Computed values

Q: What does r²SCAN+rVV10 give for an isolated Sn adatom on single-layer MoS2 (remark: functionals disagree on its spin)?
A: The distance to the nearest S atom (at its lowest site) is 2.52 Å, the height above the clean surface's outermost atom (at its lowest site) is 2.51 Å, the Bader charge (at its lowest site) is 0.36 e and the magnitude of its Hirshfeld spin moment (at its lowest site) is 1.28 μB.

Q: What does RPBE give for a single Cu adatom on S-covered Co(0001) (θ_S = 0.25 ML) (remark: the added element's arrangement is assumed)?
A: The distance to the nearest S atom (at the easiest hop's saddle) is 2.23 Å, the height above the clean surface's outermost atom (at the easiest hop's saddle) is 0.37 Å, the Bader charge (at the easiest hop's saddle) is 0.34 e and the magnitude of its Hirshfeld spin moment (at the easiest hop's saddle) is 0.01 μB.

Q: What does r²SCAN+rVV10 give for an isolated Ru adatom on single-layer WS2?
A: The distance to the nearest S atom (at its lowest site) is 2.26 Å, the height above the clean surface's outermost atom (at its lowest site) is 1.21 Å, the Bader charge (at its lowest site) is 0.38 e and the magnitude of its Hirshfeld spin moment (at its lowest site) is 1.39 μB.